{"formula": "YScInN3", "sg": "Pm", "xc": "MACE-MPA-0 (machine-learned potential)", "enthalpy of formation [eV atom⁻¹]": -1.10}
{"formula": "trigonal cesium manganese platinum iodide Cs2MnPtI6", "sg": "P-3m1", "xc": "DFT-PBEsol", "remark": "doubtful: it includes the strain energy of another functional's geometry", "enthalpy of formation [eV atom⁻¹]": -1.00}
{"formula": "monoclinic BiSbTe3", "sg": "Cc", "xc": "DFT-PBE", "enthalpy of formation [eV atom⁻¹]": -0.07}
{"formula": "HfZr3Se8", "sg": "Cmmm", "xc": "DFT-PBE", "remark": "doubtful: it includes the strain energy of another functional's geometry", "enthalpy of formation [eV atom⁻¹]": -1.02}
{"formula": "trigonal Pt-Hg-In compound PtHgIn", "sg": "P3m1", "case": "P3m1-ordered, unlike-pair fraction 67%", "xc": "PET-MAD-S 1.6 (machine-learned potential)", "enthalpy of formation [eV atom⁻¹]": -0.30}
{"formula": "monoclinic indium scandium aluminum selenide InScAl2Se6", "sg": "Cm", "xc": "DFT-PBEsol", "enthalpy of formation [eV atom⁻¹]": -0.90}
{"formula": "Cs2Pb2F3Br3", "sg": "Pmm2", "xc": "SevenNet-l3i5 (machine-learned potential)", "enthalpy of formation [eV atom⁻¹]": -1.92}
{"formula": "orthorhombic ClCuFeP", "sg": "Pmm2", "xc": "PBE+D3(BJ)", "enthalpy of formation [eV atom⁻¹]": -0.06}
{"formula": "AuCuV2Te4", "sg": "P-6m2", "xc": "PET-OMat-S (machine-learned potential)", "enthalpy of formation [eV atom⁻¹]": -0.10}
{"formula": "rhombohedral cadmium manganese sulfide CdMnS2", "sg": "R3m", "xc": "PET-OMat-S (machine-learned potential)", "remark": "not the ground state", "enthalpy of formation [eV atom⁻¹]": -0.59}
{"formula": "trigonal CGeSiSn", "sg": "P3m1", "xc": "DFT-PBEsol", "enthalpy of formation [eV atom⁻¹]": 0.43}
{"formula": "orthorhombic cobalt ruthenium silicide CoRu2Si6", "sg": "Immm", "xc": "MACE-MPA-0 (machine-learned potential)", "enthalpy of formation [eV atom⁻¹]": -0.40}